Within r2SCAN meta-GGA, hexagonal Mg$_{6}$YLa$_{2}$ (P6/mmm) is found to have a principal component of the electric field gradient at the lanthanum site of 19.9 ×10²¹ V/m², a La quadrupolar asymmetry parameter η$_{Q}$ of 0.00, a magnitude of the La quadrupole coupling constant of 99.0 MHz, a La NQR frequency ν$_{NQR}$ (highest line) of 21.2 MHz, a principal component of the electric field gradient at the yttrium site of -1.39 ×10²¹ V/m² and an Y quadrupolar asymmetry parameter η$_{Q}$ of 0.00.

hexagonal In$_{3}$CuLa$_{3}$Ge$_{2}$ (P$\bar{6}$2m) was studied in r2SCAN meta-GGA, where its spectral reflectance R(λ) at 450 nm equals 55 %, its spectral reflectance R(λ) at 550 nm equals 58 %, its spectral reflectance R(λ) at 633 nm equals 56 % and its spectral reflectance R(λ) at 650 nm equals 56 %.